According to HSE06, RbNbW2O9 (Cmm2) has a computed energy gap of 3.55 eV.
At the HSE06 level, CsKBiS2 (Pc) shows a computed energy gap of 2.46 eV.
According to HSE06, MnGeO3(SO4) (P-3) has a computed energy gap of 2.55 eV.
According to HSE06 with spin-orbit coupling, CuAu₂TaTe₄ (#23) has a computed energy gap of 0.57 eV.